Relaxed structures from a DFT study of Ru(acac)2(CO)2 adsorbed on Al-terminated RuAl(100) precovered with 22.3 Ru per nm²

They can include metastable forms and reference structures, such as a clean host or a free molecule. Learned potentials proposed many of the starting structures, and made any amorphous part.

A slab (Al72C12H14O6Ru91, net moment 1.5 μB), relaxed in rev-vdW-DF2 with the first 72 atoms held:
195
Lattice="12.6974 0 0 0 12.6974 0 0 0 30" pbc="T T F"
Al 0 0 6
Al 4.233 0 6
Al 8.465 0 6
Al 2.116 2.116 6
Al 6.349 2.116 6
Al 10.581 2.116 6
Al 0 4.233 6
Al 4.233 4.233 6
Al 8.465 4.233 6
Al 2.116 6.349 6
Al 6.349 6.349 6
Al 10.581 6.349 6
Al 0 8.465 6
Al 4.233 8.465 6
Al 8.465 8.465 6
Al 2.116 10.581 6
Al 6.349 10.581 6
Al 10.581 10.581 6
Ru 2.116 0 7.496
Ru 6.349 0 7.496
Ru 10.581 0 7.496
Ru 0 2.116 7.496
Ru 4.233 2.116 7.496
Ru 8.465 2.116 7.496
Ru 2.116 4.233 7.496
Ru 6.349 4.233 7.496
Ru 10.581 4.233 7.496
Ru 0 6.349 7.496
Ru 4.233 6.349 7.496
Ru 8.465 6.349 7.496
Ru 2.116 8.465 7.496
Ru 6.349 8.465 7.496
Ru 10.581 8.465 7.496
Ru 0 10.581 7.496
Ru 4.233 10.581 7.496
Ru 8.465 10.581 7.496
Al 0 0 8.993
Al 4.233 0 8.993
Al 8.465 0 8.993
Al 2.116 2.116 8.993
Al 6.349 2.116 8.993
Al 10.581 2.116 8.993
Al 0 4.233 8.993
Al 4.233 4.233 8.993
Al 8.465 4.233 8.993
Al 2.116 6.349 8.993
Al 6.349 6.349 8.993
Al 10.581 6.349 8.993
Al 0 8.465 8.993
Al 4.233 8.465 8.993
Al 8.465 8.465 8.993
Al 2.116 10.581 8.993
Al 6.349 10.581 8.993
Al 10.581 10.581 8.993
Ru 2.116 0 10.489
Ru 6.349 0 10.489
Ru 10.581 0 10.489
Ru 0 2.116 10.489
Ru 4.233 2.116 10.489
Ru 8.465 2.116 10.489
Ru 2.116 4.233 10.489
Ru 6.349 4.233 10.489
Ru 10.581 4.233 10.489
Ru 0 6.349 10.489
Ru 4.233 6.349 10.489
Ru 8.465 6.349 10.489
Ru 2.116 8.465 10.489
Ru 6.349 8.465 10.489
Ru 10.581 8.465 10.489
Ru 0 10.581 10.489
Ru 4.233 10.581 10.489
Ru 8.465 10.581 10.489
Al 4.207 0.02 11.948
Al 12.679 8.489 11.949
Al 6.325 10.553 11.943
Al 0 0.006 11.984
Al 2.122 2.129 11.967
Al 6.371 2.135 11.955
Al 10.611 2.094 11.975
Al 0.017 4.216 11.958
Al 8.476 4.221 11.971
Al 4.266 4.259 11.97
Al 6.35 6.336 11.981
Al 10.561 6.325 11.953
Al 2.136 6.371 11.952
Al 8.438 8.427 11.959
Al 4.222 8.466 11.962
Al 2.082 10.616 11.964
Al 10.577 10.579 11.961
Al 8.489 12.684 11.951
Ru 12.694 6.36 13.415
Ru 8.428 10.52 13.445
Ru 6.346 12.681 13.399
Ru 2.097 0.05 13.532
Ru 0.036 2.113 13.537
Ru 8.523 2.084 13.485
Ru 4.267 2.163 13.47
Ru 6.393 4.236 13.543
Ru 10.618 4.19 13.488
Ru 2.169 4.278 13.467
Ru 8.455 6.304 13.525
Ru 4.25 6.374 13.53
Ru 6.315 8.43 13.51
Ru 10.535 8.432 13.456
Ru 2.075 8.526 13.461
Ru 4.175 10.612 13.455
Ru 12.657 10.602 13.53
Ru 10.599 12.668 13.53
Al 4.257 0.05 14.811
Al 6.42 2.055 14.806
Al 0.074 4.282 14.829
Al 10.606 6.307 14.835
Al 2.086 6.439 14.816
Al 12.618 8.453 14.829
Al 6.28 10.574 14.794
Al 8.433 12.604 14.796
Al 2.224 2.24 14.9
Al 8.577 4.145 14.925
Al 8.41 8.392 14.919
Al 4.142 8.556 14.866
Al 10.475 10.481 14.876
Al 2.048 10.662 14.937
Al 12.694 0.013 15.002
Al 10.641 2.067 14.963
Al 4.295 4.276 14.951
Al 6.362 6.329 15.002
Ru 6.345 12.618 16.447
Ru 8.409 1.784 16.541
Ru 4.52 2.041 16.528
Ru 2.104 4.522 16.507
Ru 12.687 6.404 16.483
Ru 1.905 8.53 16.489
Ru 8.237 10.518 16.497
Ru 4.222 10.761 16.503
Ru 2.358 0.309 16.611
Ru 0.314 2.393 16.622
Ru 6.642 3.916 16.621
Ru 10.854 4.318 16.555
Ru 3.985 6.661 16.608
Ru 10.558 8.255 16.573
Ru 6.073 8.648 16.588
Ru 12.373 10.357 16.616
Ru 10.319 12.373 16.603
Ru 8.733 6.115 16.653
Ru 12.672 0.022 17.511
Ru 10.735 1.959 17.548
Ru 6.327 6.288 17.512
Ru 4.419 4.389 17.568
Ru 1.929 10.797 17.636
Ru 8.303 8.333 17.81
Ru 8.78 3.87 17.917
Ru 2.475 2.443 17.968
Ru 3.946 8.765 18.043
Ru 4.435 0.089 18.125
Ru 0.165 4.473 18.123
Ru 1.938 6.605 18.149
Ru 12.599 8.333 18.139
Ru 10.222 10.292 18.076
Ru 6.168 10.683 18.098
Ru 8.255 12.464 18.127
Ru 6.49 1.798 18.164
Ru 10.811 6.234 18.271
C 8.897 8.386 19.843
O 9.89 7.394 19.853
O 0.183 7.924 20.123
C 9.445 9.77 20.064
H 8.634 10.524 20.094
C 0.032 4.883 20.181
C 1.241 5.708 20.182
C 1.344 7.151 20.16
O 11.497 5.527 20.251
H 2.139 5.191 20.533
H 7.362 7.003 20.527
H 2.66 8.831 20.47
H 6.873 8.721 20.553
H 11.912 2.956 20.713
C 7.709 8.026 20.732
H 0.993 3.058 20.863
H 3.395 7.239 20.86
C 2.471 7.833 20.903
H 9.992 12.209 20.885
C 0.05 3.608 21.003
H 11.719 11.785 20.976
C 10.427 10.089 21.078
Ru 11.272 7.242 21.39
C 10.717 11.539 21.366
H 7.992 8.108 21.797
O 11.078 9.268 21.8
H 2.202 7.979 21.965
H 12.643 3.858 22.075
C 9.985 6.546 22.52
H 10.732 11.701 22.453
C 12.479 6.946 22.781
O 9.232 6.056 23.249
O 0.47 6.727 23.687

A slab (Al72C12H14O6Ru91, net moment 0.1 μB), relaxed in rev-vdW-DF2 with the first 72 atoms held:
195
Lattice="12.6974 0 0 0 12.6974 0 0 0 30" pbc="T T F"
Al 0 0 6
Al 4.233 0 6
Al 8.465 0 6
Al 2.116 2.116 6
Al 6.349 2.116 6
Al 10.581 2.116 6
Al 0 4.233 6
Al 4.233 4.233 6
Al 8.465 4.233 6
Al 2.116 6.349 6
Al 6.349 6.349 6
Al 10.581 6.349 6
Al 0 8.465 6
Al 4.233 8.465 6
Al 8.465 8.465 6
Al 2.116 10.581 6
Al 6.349 10.581 6
Al 10.581 10.581 6
Ru 2.116 0 7.496
Ru 6.349 0 7.496
Ru 10.581 0 7.496
Ru 0 2.116 7.496
Ru 4.233 2.116 7.496
Ru 8.465 2.116 7.496
Ru 2.116 4.233 7.496
Ru 6.349 4.233 7.496
Ru 10.581 4.233 7.496
Ru 0 6.349 7.496
Ru 4.233 6.349 7.496
Ru 8.465 6.349 7.496
Ru 2.116 8.465 7.496
Ru 6.349 8.465 7.496
Ru 10.581 8.465 7.496
Ru 0 10.581 7.496
Ru 4.233 10.581 7.496
Ru 8.465 10.581 7.496
Al 0 0 8.993
Al 4.233 0 8.993
Al 8.465 0 8.993
Al 2.116 2.116 8.993
Al 6.349 2.116 8.993
Al 10.581 2.116 8.993
Al 0 4.233 8.993
Al 4.233 4.233 8.993
Al 8.465 4.233 8.993
Al 2.116 6.349 8.993
Al 6.349 6.349 8.993
Al 10.581 6.349 8.993
Al 0 8.465 8.993
Al 4.233 8.465 8.993
Al 8.465 8.465 8.993
Al 2.116 10.581 8.993
Al 6.349 10.581 8.993
Al 10.581 10.581 8.993
Ru 2.116 0 10.489
Ru 6.349 0 10.489
Ru 10.581 0 10.489
Ru 0 2.116 10.489
Ru 4.233 2.116 10.489
Ru 8.465 2.116 10.489
Ru 2.116 4.233 10.489
Ru 6.349 4.233 10.489
Ru 10.581 4.233 10.489
Ru 0 6.349 10.489
Ru 4.233 6.349 10.489
Ru 8.465 6.349 10.489
Ru 2.116 8.465 10.489
Ru 6.349 8.465 10.489
Ru 10.581 8.465 10.489
Ru 0 10.581 10.489
Ru 4.233 10.581 10.489
Ru 8.465 10.581 10.489
Al 10.546 6.328 11.941
Al 8.495 12.685 11.946
Al 0.016 0.002 11.982
Al 4.222 0.011 11.962
Al 2.128 2.119 11.97
Al 6.37 2.135 11.952
Al 10.619 2.087 11.96
Al 0.015 4.207 11.951
Al 8.459 4.225 11.957
Al 4.25 4.266 11.973
Al 2.13 6.368 11.959
Al 6.322 6.351 11.978
Al 8.424 8.44 11.953
Al 4.218 8.472 11.976
Al 12.686 8.488 11.952
Al 2.106 10.607 11.982
Al 6.328 10.561 11.953
Al 10.589 10.58 11.955
Ru 12.663 6.348 13.401
Ru 10.514 8.438 13.436
Ru 8.449 10.542 13.44
Ru 6.383 12.693 13.419
Ru 2.122 0.032 13.544
Ru 0.052 2.095 13.538
Ru 8.531 2.084 13.459
Ru 4.272 2.166 13.469
Ru 10.596 4.179 13.452
Ru 2.148 4.257 13.478
Ru 6.357 4.255 13.524
Ru 8.407 6.323 13.5
Ru 2.085 8.515 13.5
Ru 6.302 8.454 13.525
Ru 4.211 10.605 13.5
Ru 12.682 10.601 13.525
Ru 10.62 12.665 13.515
Ru 4.216 6.387 13.558
Al 4.308 0.072 14.814
Al 6.442 2.096 14.803
Al 0.019 4.256 14.811
Al 10.534 6.294 14.785
Al 2.015 6.406 14.81
Al 12.587 8.444 14.797
Al 6.368 10.599 14.844
Al 8.501 12.625 14.835
Al 10.669 2.044 14.936
Al 2.237 2.214 14.92
Al 8.524 4.168 14.858
Al 8.385 8.425 14.914
Al 10.507 10.5 14.866
Al 4.253 4.272 14.963
Al 6.293 6.354 15.008
Al 4.159 8.563 14.953
Al 2.089 10.627 14.963
Al 0.03 12.688 15.011
Ru 6.469 0.01 16.447
Ru 12.538 6.339 16.432
Ru 8.55 1.981 16.474
Ru 4.564 2.066 16.523
Ru 10.671 4.223 16.484
Ru 10.458 8.294 16.475
Ru 4.398 10.847 16.511
Ru 2.464 0.268 16.611
Ru 0.263 2.356 16.606
Ru 6.621 4.003 16.608
Ru 1.965 4.517 16.553
Ru 8.542 6.151 16.57
Ru 3.84 6.571 16.615
Ru 1.723 8.37 16.57
Ru 6.241 8.668 16.622
Ru 12.368 10.318 16.63
Ru 8.403 10.495 16.589
Ru 10.42 12.403 16.62
Ru 2.006 10.699 17.505
Ru 0.081 12.664 17.523
Ru 4.328 4.371 17.56
Ru 6.206 6.294 17.567
Ru 10.777 1.974 17.691
Ru 3.898 8.759 17.748
Ru 2.446 2.438 17.887
Ru 8.701 4.027 18.043
Ru 8.403 8.301 17.992
Ru 6.64 1.938 18.137
Ru 12.671 4.434 18.116
Ru 10.572 6.21 18.058
Ru 12.411 8.224 18.13
Ru 6.373 10.771 18.116
Ru 8.394 12.676 18.118
Ru 4.598 0.075 18.165
Ru 1.672 6.453 18.201
Ru 10.377 10.151 18.209
O 9.509 10.724 20.037
O 8.1 0.46 20.132
H 9.37 7.351 20.146
C 8.94 8.374 20.12
C 9.984 9.439 20.148
O 6.182 11.203 20.084
C 5.229 12.232 20.128
C 5.685 0.915 20.181
C 7.06 1.408 20.151
H 3.606 10.875 20.534
H 4.962 1.617 20.605
H 8.378 3.014 20.727
H 7.332 6.364 20.691
H 11.677 8.288 20.841
H 3.198 12.592 20.806
H 5.935 7.453 20.906
H 11.902 10.066 20.936
C 3.99 11.835 20.908
C 7.407 2.589 21.03
H 6.638 3.372 20.961
C 7.818 8.45 21.033
C 11.177 9.248 21.058
C 6.959 7.234 21.247
Ru 7.934 11.451 21.302
O 7.505 9.454 21.752
H 4.227 11.726 21.981
H 7.487 2.27 22.087
H 10.852 9.221 22.116
H 6.909 7.013 22.324
C 9.376 11.785 22.422
C 6.855 12.109 22.656
O 10.25 12.037 23.134
O 6.268 12.52 23.565

A slab (Al72C12H14O6Ru91, net moment 0.8 μB), relaxed in rev-vdW-DF2 with the first 72 atoms held:
195
Lattice="12.6974 0 0 0 12.6974 0 0 0 30" pbc="T T F"
Al 0 0 6
Al 4.233 0 6
Al 8.465 0 6
Al 2.116 2.116 6
Al 6.349 2.116 6
Al 10.581 2.116 6
Al 0 4.233 6
Al 4.233 4.233 6
Al 8.465 4.233 6
Al 2.116 6.349 6
Al 6.349 6.349 6
Al 10.581 6.349 6
Al 0 8.465 6
Al 4.233 8.465 6
Al 8.465 8.465 6
Al 2.116 10.581 6
Al 6.349 10.581 6
Al 10.581 10.581 6
Ru 2.116 0 7.496
Ru 6.349 0 7.496
Ru 10.581 0 7.496
Ru 0 2.116 7.496
Ru 4.233 2.116 7.496
Ru 8.465 2.116 7.496
Ru 2.116 4.233 7.496
Ru 6.349 4.233 7.496
Ru 10.581 4.233 7.496
Ru 0 6.349 7.496
Ru 4.233 6.349 7.496
Ru 8.465 6.349 7.496
Ru 2.116 8.465 7.496
Ru 6.349 8.465 7.496
Ru 10.581 8.465 7.496
Ru 0 10.581 7.496
Ru 4.233 10.581 7.496
Ru 8.465 10.581 7.496
Al 0 0 8.993
Al 4.233 0 8.993
Al 8.465 0 8.993
Al 2.116 2.116 8.993
Al 6.349 2.116 8.993
Al 10.581 2.116 8.993
Al 0 4.233 8.993
Al 4.233 4.233 8.993
Al 8.465 4.233 8.993
Al 2.116 6.349 8.993
Al 6.349 6.349 8.993
Al 10.581 6.349 8.993
Al 0 8.465 8.993
Al 4.233 8.465 8.993
Al 8.465 8.465 8.993
Al 2.116 10.581 8.993
Al 6.349 10.581 8.993
Al 10.581 10.581 8.993
Ru 2.116 0 10.489
Ru 6.349 0 10.489
Ru 10.581 0 10.489
Ru 0 2.116 10.489
Ru 4.233 2.116 10.489
Ru 8.465 2.116 10.489
Ru 2.116 4.233 10.489
Ru 6.349 4.233 10.489
Ru 10.581 4.233 10.489
Ru 0 6.349 10.489
Ru 4.233 6.349 10.489
Ru 8.465 6.349 10.489
Ru 2.116 8.465 10.489
Ru 6.349 8.465 10.489
Ru 10.581 8.465 10.489
Ru 0 10.581 10.489
Ru 4.233 10.581 10.489
Ru 8.465 10.581 10.489
Al 10.554 6.327 11.946
Al 12.682 8.492 11.948
Al 6.325 10.556 11.946
Al 8.49 12.681 11.948
Al 0.009 0.009 11.985
Al 4.215 0.017 11.956
Al 2.127 2.125 11.971
Al 6.37 2.133 11.956
Al 10.617 2.095 11.971
Al 0.017 4.215 11.956
Al 8.469 4.218 11.965
Al 4.259 4.258 11.974
Al 6.339 6.34 11.978
Al 2.133 6.369 11.957
Al 8.429 8.427 11.952
Al 4.219 8.468 11.966
Al 2.094 10.616 11.969
Al 10.584 10.583 11.956
Ru 12.677 6.364 13.407
Ru 10.52 8.437 13.438
Ru 8.432 10.517 13.437
Ru 6.362 12.681 13.413
Ru 2.115 0.042 13.541
Ru 0.051 2.113 13.543
Ru 8.524 2.076 13.47
Ru 4.272 2.159 13.475
Ru 6.378 4.24 13.535
Ru 10.608 4.196 13.476
Ru 2.163 4.267 13.481
Ru 8.435 6.305 13.517
Ru 4.239 6.376 13.539
Ru 6.309 8.435 13.509
Ru 2.076 8.53 13.479
Ru 4.191 10.612 13.471
Ru 12.676 10.611 13.526
Ru 10.608 12.67 13.522
Al 4.285 0.055 14.831
Al 6.426 2.069 14.815
Al 0.056 4.291 14.815
Al 10.571 6.329 14.827
Al 2.059 6.431 14.799
Al 12.59 8.464 14.811
Al 10.493 10.488 14.849
Al 6.316 10.57 14.824
Al 8.46 12.585 14.81
Al 10.656 2.068 14.936
Al 2.244 2.224 14.924
Al 8.554 4.141 14.898
Al 8.389 8.387 14.925
Al 4.151 8.558 14.889
Al 0.019 0.018 15.005
Al 4.279 4.265 14.965
Al 6.33 6.333 15.005
Al 2.071 10.656 14.961
Ru 6.41 12.637 16.45
Ru 8.486 1.844 16.47
Ru 10.8 4.3 16.505
Ru 12.626 6.413 16.467
Ru 10.483 8.354 16.526
Ru 1.82 8.454 16.503
Ru 8.329 10.432 16.543
Ru 4.294 10.77 16.505
Ru 2.426 0.281 16.636
Ru 4.552 2.038 16.552
Ru 0.298 2.413 16.615
Ru 6.643 3.941 16.629
Ru 2.026 4.574 16.552
Ru 8.615 6.115 16.603
Ru 3.942 6.646 16.605
Ru 6.11 8.63 16.587
Ru 12.36 10.379 16.619
Ru 10.37 12.373 16.59
Ru 0.024 0.021 17.515
Ru 4.363 4.389 17.545
Ru 6.266 6.273 17.547
Ru 10.771 1.965 17.569
Ru 1.95 10.74 17.591
Ru 2.458 2.486 17.904
Ru 8.773 3.925 17.977
Ru 8.355 8.259 18.025
Ru 3.889 8.732 17.973
Ru 10.663 6.224 18.091
Ru 12.532 8.347 18.114
Ru 6.282 10.679 18.093
Ru 8.362 12.52 18.099
Ru 4.548 0.01 18.163
Ru 6.637 1.836 18.175
Ru 0.081 4.509 18.15
Ru 1.856 6.572 18.155
Ru 10.233 10.345 18.167
C 9.345 8.688 19.996
O 8.141 0.207 20.12
H 8.194 6.879 20.123
H 11.527 8.491 20.086
O 9.411 10.055 20.095
O 6.077 11.103 20.07
C 5.184 12.187 20.125
C 5.749 0.833 20.192
C 7.155 1.218 20.162
H 10.617 6.901 20.183
C 8.094 7.974 20.18
C 10.601 7.987 20.458
H 5.086 1.58 20.637
H 3.49 10.942 20.602
H 8.583 2.745 20.682
H 5.997 6.47 20.717
H 4.987 7.93 20.662
H 3.214 12.68 20.89
C 7.603 2.376 21.025
H 6.878 3.202 20.984
C 3.957 11.872 20.957
C 7.029 8.346 21.064
C 5.835 7.449 21.188
Ru 7.842 11.191 21.264
H 10.666 8.008 21.564
O 7.038 9.361 21.836
H 4.232 11.743 22.02
H 7.705 2.054 22.078
H 5.549 7.339 22.243
C 9.362 11.297 22.336
C 6.916 12.035 22.608
O 10.289 11.378 23.02
O 6.402 12.533 23.518

A slab (Al72C12H14O6Ru91, net moment 2 μB), relaxed in rev-vdW-DF2 with the first 72 atoms held:
195
Lattice="12.6974 0 0 0 12.6974 0 0 0 30" pbc="T T F"
Al 0 0 6
Al 4.233 0 6
Al 8.465 0 6
Al 2.116 2.116 6
Al 6.349 2.116 6
Al 10.581 2.116 6
Al 0 4.233 6
Al 4.233 4.233 6
Al 8.465 4.233 6
Al 2.116 6.349 6
Al 6.349 6.349 6
Al 10.581 6.349 6
Al 0 8.465 6
Al 4.233 8.465 6
Al 8.465 8.465 6
Al 2.116 10.581 6
Al 6.349 10.581 6
Al 10.581 10.581 6
Ru 2.116 0 7.496
Ru 6.349 0 7.496
Ru 10.581 0 7.496
Ru 0 2.116 7.496
Ru 4.233 2.116 7.496
Ru 8.465 2.116 7.496
Ru 2.116 4.233 7.496
Ru 6.349 4.233 7.496
Ru 10.581 4.233 7.496
Ru 0 6.349 7.496
Ru 4.233 6.349 7.496
Ru 8.465 6.349 7.496
Ru 2.116 8.465 7.496
Ru 6.349 8.465 7.496
Ru 10.581 8.465 7.496
Ru 0 10.581 7.496
Ru 4.233 10.581 7.496
Ru 8.465 10.581 7.496
Al 0 0 8.993
Al 4.233 0 8.993
Al 8.465 0 8.993
Al 2.116 2.116 8.993
Al 6.349 2.116 8.993
Al 10.581 2.116 8.993
Al 0 4.233 8.993
Al 4.233 4.233 8.993
Al 8.465 4.233 8.993
Al 2.116 6.349 8.993
Al 6.349 6.349 8.993
Al 10.581 6.349 8.993
Al 0 8.465 8.993
Al 4.233 8.465 8.993
Al 8.465 8.465 8.993
Al 2.116 10.581 8.993
Al 6.349 10.581 8.993
Al 10.581 10.581 8.993
Ru 2.116 0 10.489
Ru 6.349 0 10.489
Ru 10.581 0 10.489
Ru 0 2.116 10.489
Ru 4.233 2.116 10.489
Ru 8.465 2.116 10.489
Ru 2.116 4.233 10.489
Ru 6.349 4.233 10.489
Ru 10.581 4.233 10.489
Ru 0 6.349 10.489
Ru 4.233 6.349 10.489
Ru 8.465 6.349 10.489
Ru 2.116 8.465 10.489
Ru 6.349 8.465 10.489
Ru 10.581 8.465 10.489
Ru 0 10.581 10.489
Ru 4.233 10.581 10.489
Ru 8.465 10.581 10.489
Al 4.242 8.437 11.949
Al 12.696 8.509 11.935
Al 6.35 10.537 11.939
Al 2.108 10.608 11.948
Al -0.001 0.045 11.978
Al 4.21 0.004 11.955
Al 8.487 0.003 11.955
Al 2.107 2.12 11.983
Al 6.349 2.12 11.97
Al 10.594 2.121 11.982
Al 4.25 4.222 11.984
Al 8.45 4.228 11.984
Al 12.696 4.233 11.964
Al 2.141 6.346 11.952
Al 6.351 6.306 11.979
Al 10.556 6.345 11.953
Al 8.457 8.438 11.95
Al 10.585 10.609 11.95
Ru 12.695 6.416 13.403
Ru 2.123 8.496 13.436
Ru 10.57 8.496 13.438
Ru 4.229 10.545 13.435
Ru 8.466 10.543 13.445
Ru 6.349 12.629 13.409
Ru 2.102 0.026 13.524
Ru 10.594 0.027 13.525
Ru 4.22 2.103 13.513
Ru 8.484 2.113 13.505
Ru 2.134 4.24 13.5
Ru 10.562 4.244 13.506
Ru 4.259 6.318 13.521
Ru 8.444 6.323 13.527
Ru 6.353 8.392 13.482
Ru 12.692 10.658 13.477
Ru -0.001 2.171 13.568
Ru 6.353 4.19 13.586
Al 6.363 1.949 14.808
Al 0 4.405 14.803
Al 2.102 6.416 14.801
Al 10.597 6.428 14.819
Al 12.69 8.564 14.803
Al 6.343 10.482 14.828
Al 4.26 12.603 14.827
Al 8.436 12.624 14.81
Al 4.245 8.44 14.861
Al 8.46 8.442 14.889
Al 2.113 10.592 14.86
Al 10.574 10.584 14.873
Al 0.002 0.094 14.978
Al 2.138 2.147 14.968
Al 10.554 2.153 14.974
Al 4.205 4.207 14.973
Al 8.499 4.212 14.988
Al 6.352 6.276 15.016
Ru 4.422 1.786 16.544
Ru 0.003 6.593 16.454
Ru 2.092 8.527 16.461
Ru 10.603 8.521 16.487
Ru 4.258 10.464 16.494
Ru 8.399 10.498 16.504
Ru 6.387 12.472 16.484
Ru 10.381 12.589 16.543
Ru 8.279 1.756 16.601
Ru -0.001 2.647 16.576
Ru 6.356 3.724 16.565
Ru 1.937 4.589 16.587
Ru 10.77 4.592 16.595
Ru 4.032 6.492 16.61
Ru 8.669 6.494 16.633
Ru 6.36 8.479 16.618
Ru 12.676 10.619 16.566
Ru 2.294 12.553 16.589
Ru 12.689 0.301 17.526
Ru 2.191 2.236 17.557
Ru 10.508 2.253 17.575
Ru 4.166 4.125 17.572
Ru 8.54 4.108 17.584
Ru 6.345 6.064 17.558
Ru 0.046 8.583 18.048
Ru 2.16 10.478 18.031
Ru 10.5 10.583 18.042
Ru 1.941 6.636 18.135
Ru 10.793 6.611 18.14
Ru 4.086 8.511 18.085
Ru 8.599 8.54 18.126
Ru 6.3 10.542 18.128
Ru 4.4 12.434 18.053
Ru 6.298 1.628 18.227
Ru 0.013 4.763 18.204
Ru 8.384 12.376 18.163
O 5.933 11.28 20.046
C 9.939 9.607 20.106
C 9.985 11.051 20.078
O 8.791 11.764 20.107
C 5 12.332 20.07
C 5.621 0.992 20.23
C 8.774 8.732 20.241
H 11.234 0.09 20.345
H 4.861 1.795 20.256
H 9.972 6.896 20.418
H 10.893 9.126 20.351
H 8.197 6.672 20.596
O 7.558 9.217 20.58
H 12.072 11.238 20.641
H 3.007 0.077 20.8
C 9.035 7.346 20.817
H 3.408 11.03 20.759
C 11.123 11.777 20.765
H 6.394 3.403 20.952
C 3.807 12.036 20.965
C 6.639 1.26 21.224
H 8.07 2.844 21.214
C 7.019 2.69 21.506
Ru 7.371 11.042 21.517
H 10.909 11.869 21.844
O 7.24 0.394 21.93
H 9.15 7.423 21.914
H 4.098 12.09 22.03
H 6.947 2.881 22.587
C 6.13 10.392 22.728
C 8.644 10.757 22.844
O 5.381 9.953 23.492
O 9.389 10.547 23.705
